formula	case	theory	remark	IIR per cell (E ⊥ surface) [km/mol]
Si(100)-(2×1)-H phase with all dimers doubly occupied as H–Si–Si–H	band of the bend of SiH bonded to three Si (the higher in wavenumber of 2 such; one mode per cell) at the reacting site after the step Si-H* + Ir(acac)3 → Si-Ir(acac)2* + Hacac, 1.2 nm² cell	r2SCAN+rVV10	not checked against measurements; the product may have lower forms	0.0